We ran r2SCAN+rVV10 in VASP on AlMe2(OiPr) adsorbed on Si(100)-(2×1), with one H on each dimer atom (coverage 0.85 per nm², intact) (remark: not checked against measurements; counts from the monomer, though the vapour can be largely dimers; at best metastable, as a reacted form is lower in r2SCAN+rVV10) and found that its adsorption energy, defined as E(adsorbate/surface) − E(surface) − E(free adsorbate) is -0.57 eV.
We ran a collision-limit estimate on r2SCAN-D4//PBE0-D3(BJ) with Lindemann falloff on the gas-phase reaction SiI3CH3 → CH3 + SiI3 (remark: not checked against measurements) and found that its log10 of the upper-bound first-order rate constant (s⁻¹) at 300 °C under 100 Pa of N$_2$ is -10.6.
When tellurium at the oxygen position (Te$_{\mathrm{O}}$) in beta-Ga$_2$O$_3$ (C2/m) (in its lowest form at each charge) is calculated with DD-r2SCAN (remark: not checked against measurements), the lowest of the three principal elastic dipole components, charge +2, Fermi level pinned to the VBM (positive = lattice dilation) is 11.9 eV, the second-largest principal value of the elastic dipole tensor P$_{ij}$ at q = +2 with the Fermi level at the valence band edge (positive sign for expansion) is 24.0 eV and the largest principal value of the elastic dipole tensor in charge state +2 with the Fermi level at the VBM (positive for lattice expansion) is 33.8 eV.
We ran RPBE//rev-vdW-DF2 on an adlayer of CH on the Si-terminated (10$\bar{1}$2) surface of TaSi$_2$ (1.53 nm² cell) (remark: not checked against measurements) and found that its average formation energy per adsorbate with respect to CH$_4$ and H$_2$ gases, 0.7 adsorbates/nm² is 1.11 eV, its average formation energy per adsorbate with respect to CH$_4$ and H$_2$ gases, 2.0 adsorbates/nm² is 1.13 eV, its average formation energy per adsorbate with respect to CH$_4$ and H$_2$ gases, 3.9 adsorbates/nm² is 1.28 eV and its average formation energy per adsorbate with respect to CH$_4$ and H$_2$ gases, 5.9 adsorbates/nm² is 1.43 eV.
When polar orthorhombic Hf$_{0.5}$Zr$_{0.5}$O$_2$ (space group 29) with a cation-site Sn fraction of 12.5% (stress-free, one quasi-random Hf14Zr14Sn4O64 cell) is calculated with DFT-LDA (remark: not checked against measurements), the lattice parameter a is 5.206 angstrom, the b-axis length is 4.994 angstrom and the c-axis lattice parameter is 5.020 angstrom.
We ran CCSD(T)//PBE0-D3(BJ) on the gas-phase reaction SiHMe(OEt)2 + NH3 → SiH(NH2)(OEt)2 + CH4 and found that its ΔrH(298 K) is -68.5 kJ mol⁻¹.
When 1.0×10²¹ cm⁻³ In-doped SiC (polytype 4H, P63mc, C-site dopant fraction 2.08%) (periodic array of neutral dopants, site beside 4 Si (hexagonal), at the undoped r2SCAN lattice, site symmetry 3m, no spin-orbit coupling) is calculated with LAK on r2SCAN geometries (remark: not checked against measurements; another form is close in energy, and other methods may prefer it), the theoretical shift in bandgap energy from the undoped to the doped crystal (host-like band edges) is 0.163 eV.
When gaseous RhH(CO) (name: carbonylhydridorhodium) is calculated with ωB97M-V//ωB97X-D3(BJ), the Rh-centred 5s character of the orbital holding the additional electron in the structurally relaxed anion is 49 %, the Rh-centred 4d character of the orbital holding the additional electron in the structurally relaxed anion is 43 %, the H-centred 1s character of the orbital holding the additional electron in the structurally relaxed anion is 5 % and the r$_{rms}$ of the extra electron's orbital in the relaxed anion is 1.7 angstrom.
We ran RPBE//rev-vdW-DF2 on SiCl$_3$CH$_3$(a) → CH$_3$(a) + SiCl$_3$(a) on the molybdenum (110) surface (remark: the path may rise further; only an estimate, as no saddle converged; further bonds break past the saddle; the reactant is unbound in this method, so this means little) and found that its E$_a$ from the adsorbed reactant is 0.23 eV.
When ZnO (wurtzite), Li content 4.17% and B content 4.17% of cation sites (stress-free, one quasi-random Zn44Li2B2O48 cell) is calculated with r2SCAN+rVV10, the average Born effective charge of O perpendicular to the c axis is -2.05 e and the mean Z*$_∥$(O), parallel to c is -2.10 e.
When the reaction Hf(N(CH3)2)(NH3)* → Hf(N(CH3)2)(NH2)* + H* on Hf/N-terminated HfN(100) is calculated with optB88-vdW//rev-vdW-DF2 (remark: the same calculation in rev-vdW-DF2 missed its lab check; the program warned about an electronic state; the barrier may be too low, as DFT didn't follow the whole path), the E$_a$ from the adsorbed reactant is 0.23 eV.
We ran optB88-vdW on rev-vdW-DF2 geometries on an ordered monolayer of the phosphonic acid C4H11O3P (R-PO(OH)2 → RPO3* + H2, R = butyl) on (0001) face of bare ruthenium (remark: not checked against measurements; a small difference, which magnifies errors) and found that its grafting energy per additional molecule between grafting densities of 3.17 and 3.97 nm⁻² (negative = favourable) is -2.6 eV and its grafting energy per additional molecule between grafting densities of 3.97 and 4.54 nm⁻² (negative = favourable) is -2.3 eV.
When antimony cluster containing 4 atoms on alpha-cristobalite SiO$_2$(101), single silanol density 4.9 per nm² (lowest form found, unreacted with the surface) is calculated with r2SCAN+rVV10 (remark: this method missed its lab check), the energy released per atom when isolated adatoms aggregate into the cluster (positive if exothermic) is 2.20 eV, the binding energy of one atom to the rest of the adsorbed cluster, relative to an isolated adatom (positive if bound) is 3.66 eV, the per-atom atomisation energy of the adsorbed cluster into gas-phase atoms, leaving the clean slab is 2.39 eV and the E_2 + E_2 − E$_N$ (adsorbed clusters, N the total number of atoms) is 3.13 eV.
When the reaction O-H* + HfBr4 → O-HfBr3* + HBr (first ligand exchange) on hydroxylated monoclinic-phase HfO$_2$ ($\bar{1}$11), OH site density 2.3 per nm² terminal plus 2.3 per nm² bridging (1.31 nm² cell) is calculated with r2SCAN+rVV10, the zero-point vibrational energy (ZPVE) correction to the adsorption energy of the reactant before it reacts is 0.02 eV.
When Ta(CH3OH)(CH3O)(NH2) adsorbed on N-terminated ε-TaN(10-11) is calculated with r2SCAN+rVV10//rev-vdW-DF2 (remark: the same calculation in rev-vdW-DF2 missed its lab check), the energy of formation from Ta(s), CH$_4$(g), H$_2$O(g), NH$_3$(g) and H$_2$(g) is -1.97 eV.
When substitutional Sn on an Ga site with added H near the amorphous SiO$_2$/amorphous InGaZnO$_4$ interface (0.2 Å into the amorphous InGaZnO4 from interface 1) is calculated with HSE06 hybrid DFT (remark: one site in one model; not checked against measurements), the defect passivation energy, H$_2$ molecule reference, mid-gap Fermi level of amorphous InGaZnO$_4$ (negative = energy released) is -1.72 eV.
When an O atom (neighbours Ga at 1.85 Å (which has 4 O), In at 2.05 Å (5 O), Zn at 2.09 Å (5 O); 2.68 Å from the defect) at an O vacancy (charge +2; the missing O was bonded to 1 In, 1 Ga and 1 Zn; nearest metals Ga at 2.3 Å, In at 2.5 Å, Zn at 2.7 Å, Ga at 2.7 Å and Ga at 3.2 Å) in glassy InGaZnO$_4$ is calculated with LAK with a full core hole on r2SCAN geometries (remark: such values missed their lab check; a learned potential made the glass), the O K-edge absorption onset shift relative to the same atom without the defect is -0.41 eV and the O K-edge absorption centroid shift relative to the same atom without the defect is 0.06 eV.
We ran PBEsol on r2SCAN geometries on silicon impurity atoms dissolved in Cu (Fm$\bar{3}$m) (remark: the same calculation in r2SCAN missed its lab check on differences between solutes) and found that its equilibrium activation energy for diffusion by the vacancy mechanism, relative to its most stable site is 1.81 eV.
We ran RPBE on rescaled PBEsol geometries on atomic chlorine adsorbed on the (111) surface of Ag (Fm$\bar{3}$m) (unreconstructed, with the A step (close-packed, with a square microfacet), on the vicinal (557) surface with terraces 14.1 Å wide, one Cl per 8.6 Å of step) (remark: not checked against measurements) and found that its energetic preference for the best step site over the best terrace site (positive for accumulation at steps) is 0.20 eV, its change in step energy per unit length on moving Cl from the terrace to the step is -23 meV/Å, its log10 of the step-to-terrace site occupancy ratio (most stable site of each, dilute Boltzmann estimate at 25 °C) is 3.4, its log10 of the step-to-terrace site occupancy ratio (most stable site of each, dilute Boltzmann estimate at 200 °C) is 2.1 and its log10 of the step-to-terrace site occupancy ratio (most stable site of each, dilute Boltzmann estimate at 400 °C) is 1.5.
When an O atom (of a hydroxyl; neighbours Zn at 1.99 Å (which has 4 O), Zn at 2.01 Å (4 O), Zn at 2.02 Å (4 O); H at 0.995 Å; 1.0 Å from the defect) at interstitial H (charge +1; as a hydroxyl; nearest metals Zn at 2.5 Å, Zn at 2.5 Å, Zn at 2.5 Å, Zn at 2.6 Å and Zn at 2.7 Å) in amorphous In-Zn oxide (In:Zn = 1:3) is calculated with HSE06 on r2SCAN geometries (remark: such values missed their lab check; a learned potential made the glass), the ¹⁷O quadrupolar coupling constant C_Q is -4.31 MHz and the EFG asymmetry parameter η is 0.62.
We ran r2SCAN+rVV10 on monoclinic (P21/c) Hf0.5Zr0.5O2 with In on 18.8% of the cation sites and compensating vacancies on 4.69% of the O sites (stress-free, one quasi-random Hf13Zr13In6O61 cell) and found that its average QTAIM atomic charge of In is 2.00 e, its average QTAIM atomic charge of Hf is 2.71 e, its average QTAIM atomic charge of Zr is 2.68 e and its average QTAIM atomic charge of O is -1.34 e.
When Ag$_{16}$Ca$_6$N (Im$\bar{3}$m) (r2SCAN structure) is calculated with DFT (PBEsol), the Fermi velocity averaged over the Fermi surface is 5.32 ×10⁵ m/s.
We ran rev-vdW-DF2 on a 4-layer stack of BN in Ab Ba Ab Ba stacking (sites lettered from the bottom, anions in capitals) (remark: not checked against measurements) and found that its out-of-plane distance between the interfacial atomic planes of layers 1 and 2 from the bottom is 3.284 angstrom, its out-of-plane distance between the interfacial atomic planes of layers 2 and 3 from the bottom is 3.272 angstrom and its out-of-plane distance between the interfacial atomic planes of layers 3 and 4 from the bottom is 3.284 angstrom.
When the gas-phase reaction ZrFCl3 → ZrCl3 + F is calculated with a collision-limit estimate on r2SCAN-D4//PBE0-D3(BJ) (remark: not checked against measurements), the upper-limit estimate of log10(k$_∞$ / s⁻¹) at T = 200 °C is -53.1, the upper-limit estimate of log10(k$_∞$ / s⁻¹) at T = 300 °C is -40.9 and the upper-limit estimate of log10(k$_∞$ / s⁻¹) at T = 400 °C is -32.3.